r2SCAN+rVV10//rev-vdW-DF2 predicts that the reaction MoO2F2(g) + 1/4 (CH3)3CNH2(g) → Mo(s) + CO2(g) + 1/4 NH3(g) + 2 HF(g) (remark: this method missed its lab check, putting depositions too far uphill) has an electronic energy of reaction of 1.83 eV, a free energy change of the reaction at 200 °C, 1 bar of each gas of 0.56 eV, a free energy change of the reaction at 300 °C, 1 bar of each gas of 0.31 eV and a free energy change of the reaction at 400 °C, 1 bar of each gas of 0.05 eV.